DFT results

tetragonal Tb5HgSe4 [I4/m] / r²SCAN+rVV10 / energy of formation -1.8 eV per atom
monoclinic Pb2Mg(BO3)2 [C2/c] / r²SCAN / bulk modulus 70 GPa
hexagonal Mg5Pd2 [P6_3/mmc] / r²SCAN / density 4.20 g/cm³ / energy above competing phases -4 meV/atom / cohesive energy 2.86 eV/atom / states at Fermi level 0.38 per eV per atom
rhombohedral TlScF6 [R-3] / r²SCAN+rVV10 / electrons' distance to the next band at their edge 3.14 eV / holes' least distance to the next band, among the states near their edge 0.00 eV / hole mass in the lightest direction 7.44 mₑ / hole mass in the heaviest direction 12.68 mₑ / distance from the holes' edge to the other spin's 0.00 eV / holes' distance to the next band at their edge 0.20 eV
orthorhombic ScMoO4 [Pbcn] / PBE0 / calculated least direct gap 2.34 eV / density 4.96 g/cm³
tetragonal Co8Ni23Os [P4/mmm] / r²SCAN / net moment 1.0 μB per atom
orthorhombic Ba3SiS5 [Pnma], point defect Sn_Si / r²SCAN+rVV10, against HSE06's band edges / defect's donor level, below the conduction-band bottom 3.30 eV / defect's acceptor level, above the valence-band top 2.64 eV / defect's deepest level, from the nearer band edge 1.18 eV
orthorhombic WCoB [Pnma], (210) surface plane / r²SCAN (remark: on (210), O next to W, H to B, Co and W) / barrier to splitting adsorbed H2O in r2SCAN 0.69 eV / transition-state energy for splitting H2O in r2SCAN -0.369 eV
chalcopyrite CuAlS2 [I-42d] / DD-RSH-CAM with spin-orbit coupling / calculated excess of the least direct gap over the band gap by DD-RSH-CAM 0.00 eV
Dy2Rh3Si [R-3m], (10-11) surface / r²SCAN / work function 3.1 eV
monoclinic Zr5O2N [C2/c], (311) surface plane / r²SCAN / adsorption energy of whole H2 in r2SCAN -0.48 eV
monoclinic Hg2ZnTe3 [Cc], neutral point defect V_Hg / r²SCAN+rVV10 / change of the net moment by a vacancy 0.00 μB